First-principles data

Ru in place of one N atom in the top plane of the N-terminated ε-TaN(10-11) surface by rev-vdW-DF2 -> Ru height above the topmost atoms of the clean surface 0.75 Å, Ru off-centering distance 0.78 Å, Ru–Ta nearest-neighbour distance 2.44 Å, q_Bader(Ru) -0.95 e, maximum host-atom displacement 0.04 Å
substitutional Ru on one Al site 5.4 Å below the Al-terminated Al3Ti(110) surface by rev-vdW-DF2 -> Ru height above the topmost atoms of the clean surface -5.36 Å, Ru off-centering distance 0.03 Å, Ru–Al nearest-neighbour distance 2.67 Å, Ru–Ti nearest-neighbour distance 2.75 Å, q_Bader(Ru) -2.28 e, maximum host-atom displacement 0.10 Å